Simulation summary

Mn2La2Si2N (No. 12) / r²SCAN / shear modulus 61 GPa / Young's modulus 148 GPa
scandium oxide (No. 167), Zn_Sc defect / the study of a defect (r²SCAN, along one configuration coordinate) / width of the defect's emission band at half its height, at 300 K 0.59 eV / defect's Huang-Rhys factor 12.8